DFT results

| crystal | system | theory | remark | ΔE_vac vs. the unmodified surface (referenced to the potential deep in the slab) [eV] |
|---|---|---|---|---|
| amorphous HfO2 with an initial OH density of 6.7 × 10¹⁴ cm⁻², after adsorbing 5.0 × 10¹⁴ HF cm⁻² | in-plane supercell area: 1.20 nm2 | HSE06//r²SCAN+rVV10 | a rebuilt layer, which a real surface needn't reach; one patch of a glass that a learned potential made | 0.65 |